Al + Sr system (two neutral atoms in free space), lowest electronic state found, the interaction energy over the bare nuclei's repulsion / scalar-relativistic r2SCAN (remark: not checked against measurements) / Coulomb screening factor for atoms 0.2 Å apart 0.262 / Coulomb screening factor for atoms 0.25 Å apart 0.204 / Coulomb screening factor for atoms 0.3 Å apart 0.159 / Coulomb screening factor for atoms 0.35 Å apart 0.127 / Coulomb screening factor for atoms 0.4 Å apart 0.104 / Coulomb screening factor for atoms 0.45 Å apart 0.0866
monoclinic HfO2(-111) fluorinated to 18.3 F atoms/nm², surface F atom (bonded to Hf; 0.5 Å below the adsorbate-free surface's top heavy atom) beside reacted AlMe3 (split into CH3Al (on F) and C2H6 (with no bond to the surface)), coverage 0.76 per nm² / r2SCAN+rVV10 (remark: the surface is metastable, as it has a lower form; other products may be lower) / d(F–Hf) 1.92 Å
the reaction CH3C(CH2)OH* → CH2C(CH2)OH* + H* on Cu(111) / rev-vdW-DF2 / TS C···H distance (bond cleavage) 1.69 Å / TS imaginary mode frequency with a frozen slab (absolute value) 1034 cm-1 / net adsorbate charge at the transition state from Bader analysis -0.18 e / zero-point vibrational energy correction to the forward reaction barrier -0.19 eV
nonpolar layered hexagonal AlN in which the layers are held flat and indium substitutes for 16.7% of all cations while occupying only alternate basal layers, stress-free, Al40In8N48 cell / DFT (LDA) (remark: not checked against measurements) / energy relative to the wurtzite phase 303.5 meV per formula unit
Lu-doped wurtzite AlN with Lu on 33.3% of cation sites, (0001) film at 0% biaxial strain, one quasi-random Al32Lu16N48 cell, lowest unconstrained path found for polarization reversal in 48 formula units / DFT-PBEsol (remark: not checked against measurements) / energy barrier for polarization reversal 49.7 meV per formula unit
Ru(CH3C(O)CHC(CH2)O)(acac) adsorbed on Ru(10-15), acac: acetylacetonate / r2SCAN+rVV10//rev-vdW-DF2 (remark: the same calculation in rev-vdW-DF2 missed its lab check) / formation energy referenced to solid Ru and gas-phase CH4, H2O and H2 7.49 eV
aqueous wet-etch step in which two HF together break the Si-O bond of the SiO2 model Si(OSiH3)(OH)2-OSiH3, 3 further explicit waters, etchant at 1 mol/L, its parts already together, associative path / ωB97M-V/C-PCM//B3LYP-D4 (remark: this method missed its lab check) / ΔG‡(25 °C, largest rise from reactants or any earlier minimum) 70.2 kJ mol⁻¹ / log₁₀(k_TST/s⁻¹) per bond (25 °C, [preassociated etchant] = 1 M) 0.5
the gas-phase ligand exchange Ir(acac)(CO)2 + AlH3 → IrH(CO)2 + AlH2(acac), acac: acetylacetonate / ωB97M-V//ωB97X-D3(BJ) (remark: not checked against measurements; part of the path wasn't followed, so the barrier may be higher) / enthalpy of the singlet transition state for step 2 of 2 relative to the separated reactants at 298 K -133.3 kJ mol⁻¹
4H-silicon carbide, C-on-Si antisite defect paired with an O atom occupying a C lattice site, 4H polytype, charge +2, on the Si site with 4 C at 1.88 to 1.89 Å and the C site with 4 Si at 1.88 to 1.90 Å, atom: C with 3 C at 1.52 to 1.53 Å, part of the defect / r2SCAN ΔSCF (remark: such values missed their lab check; less sure, as charge may have moved towards the hole) / C 1s BE shift referenced to the mean over C sites in the pristine host 4.00 eV / final-state contribution to the C 1s core-level shift relative to the average over C sites in the perfect crystal -0.63 eV
cleavage of one Al–F bond in adsorbed Al(CH3CH(CH2)CH3)F2 to give adsorbed Al(CH3CH(CH2)CH3)F and F on Al-terminated RuAl(100) / optB88-vdW//rev-vdW-DF2 (remark: the same calculation in rev-vdW-DF2 missed its lab check) / forward activation barrier from the adsorbed reactant 1.02 eV / apparent activation energy relative to the gas-phase reactant -1.67 eV
La-doped wurtzite Al0.67Sc0.33N with La on 16.7% of cation sites, stress-free, one quasi-random Al24Sc16La8N48 cell, lowest unconstrained path found for polarization reversal in 48 formula units / r2SCAN+rVV10 (remark: not checked against measurements) / energy barrier for polarization reversal 35.6 meV per formula unit
reaction Mo((CH3)3CN)2* → Mo(CH3C(CH2)(CH3)N)((CH3)3CN)* + H* on Si-terminated tetragonal MoSi2(112) / harmonic transition-state theory on r2SCAN+rVV10//rev-vdW-DF2 (remark: the same calculation in rev-vdW-DF2 missed its lab check on barriers) / log10 of the forward rate coefficient in s⁻¹ at 200 °C -5.7 / log10 of the forward rate coefficient in s⁻¹ at 300 °C -2.4 / log10 of the forward rate coefficient in s⁻¹ at 400 °C -0.1 / log10 of the reverse reaction rate per site in s⁻¹ at unit coverages and 300 °C -7.2
Mo + Ta system (two neutral atoms in free space), lowest electronic state found, head-on collision, by centre-of-mass energy / scalar-relativistic Hartree-Fock (remark: not checked against measurements) / distance of closest approach r_0 at E = 300 eV 0.937 Å / distance of closest approach r_0 at E = 1000 eV 0.707 Å / distance of closest approach r_0 at E = 3000 eV 0.521 Å
the reaction CH3N(C)CHC* → CH3NC* + CHC* on Al/Co-terminated CoAl(110) / rev-vdW-DF2 (remark: a much lower path may exist) / TS C···N distance (bond cleavage) 1.85 Å / TS imaginary mode frequency with a frozen slab (absolute value) 400 cm-1 / net adsorbate charge at the transition state from Bader analysis -1.47 e / zero-point vibrational energy correction to the forward reaction barrier -0.08 eV
monoclinic IGZO (P2/m, No. 10), O self-interstitial, with its cations ordered, in its lowest form at each charge / hybrid DFT (HSE06) (remark: the supercell may bias an open shell's anisotropy; not checked against measurements) / thermodynamic transition level ε(+1/0) relative to the valence band maximum at a hydrostatic volumetric strain of -1.5% 0.726 eV / thermodynamic transition level ε(+1/0) relative to the valence band maximum at a hydrostatic volumetric strain of +1.5% 0.857 eV / defect level E(+1/0) − E_v, (001) biaxial strain of -2% 1.045 eV / defect level E(+1/0) − E_v, (001) biaxial strain of +2% 0.572 eV / CTL (+1/0) referenced to the valence band edge at -1% strain, uniaxial loading along [100] 0.831 eV / CTL (+1/0) referenced to the valence band edge at +1% strain, uniaxial loading along [100] 0.752 eV
non-crystalline In–Ga–Zn oxide with [In]:[Ga]:[Zn] = 4:1:1, Ga atom (bonded to 4 O; 3.91 Å from the defect) at an O vacancy holding one H (charge -1; as H on metal; the missing O was bonded to 3 In and 1 Ga; nearest metals In at 1.6 Å, In at 1.7 Å, In at 2.5 Å, In at 3.3 Å and In at 3.4 Å) / LAK on r2SCAN geometries (remark: such values missed their lab check; a learned potential made the glass; it may ionize in a larger cell; metals trap two of the electrons, and in HSE06 such forms are almost never as stable as charge +1) / ⁷¹Ga quadrupole coupling C_Q (eQV_zz/h) -12.2 MHz